Simulation summary

Task: estimate the a hydrogen-like model (on r2SCAN's band mass) result for La on Ba's site in CaAl2Si2-type BaCd2As2 (P-3m1) (remark: a hydrogen-like estimate).
Answer: defect's donor level, below the conduction-band bottom 0.00 eV and defect's deepest level, from the nearer band edge 0.00 eV

Q: What does r2SCAN+rVV10, against HSE06's band edges give for interstitial Ag in PdP4F12 (I-43m)?
A: The defect's donor level, below the conduction-band bottom is 2.88 eV, the defect's acceptor level, above the valence-band top is 3.11 eV and the defect's deepest level, from the nearer band edge is 2.88 eV.